Computed values

* AgInSSe (P3m1): PBE+D3(BJ) formation energy -0.30 eV per atom
* CaGa$_{5}$ (F$\bar{4}$3m): MACE-MPA-0 (machine-learned potential) formation energy -0.22 eV per atom
* In$_{2}$NTe (R$\bar{3}$m): DFT (PBE) formation energy 0.31 eV per atom
* La3TaO7 (C2221): MACE-MPA-0 (machine-learned potential) formation energy -3.56 eV per atom
* ZrW3S8 (Pmm2): PBE+D3(BJ) formation energy -1.00 eV per atom
* Li2Be2SiS (P4mm): DFT-LDA formation energy -0.45 eV per atom
* LaNbO$_{4}$ (P$\bar{4}$m2): r2SCAN meta-GGA formation energy -3.12 eV per atom
* TaB$_{2}$ (P6$_{3}$/mmc): DFT (PBEsol) formation energy -0.71 eV per atom [experiment: TaB2 (hexagonal, P6/mmm): formation enthalpy -209.2 kJ/mol, or -0.7227 eV/atom (298 K)]
* ordered Pb$_{3}$HgS$_{1.5}$Se$_{2.5}$ (Pm): DFT-LDA (remark: doubtful: it includes the strain energy of another functional's geometry) formation energy -0.42 eV per atom
* ErCoAgB$_{2}$ (I$\bar{4}$m2): r2SCAN meta-GGA (remark: doubtful: it includes the strain energy of another functional's geometry) formation energy 0.00 eV per atom
* ordered Sn$_{0.2}$Si$_{0.8}$C (R3m): DFT (PBEsol) (remark: doubtful: it includes the strain energy of another functional's geometry) formation energy 0.08 eV per atom
* Sr$_{2}$HfPbO$_{6}$ (P4/mmm): LAK (remark: doubtful: it includes the strain energy of another functional's geometry) formation energy -2.78 eV per atom
* Au2Mg (I4/mmm): LAK formation energy -0.42 eV per atom
* Ru$_{5}$PdGe$_{2}$Si (Amm2): DFT (PBE) (remark: doubtful: it includes the strain energy of another functional's geometry) formation energy -0.12 eV per atom
* ordered In$_{0.5}$Ga$_{0.5}$Sb (Cm): DFT (PBE) formation energy -0.11 eV per atom
* Bi$_{5}$FeTi$_{3}$O$_{15}$ (Cm): PBE+U formation energy -2.34 eV per atom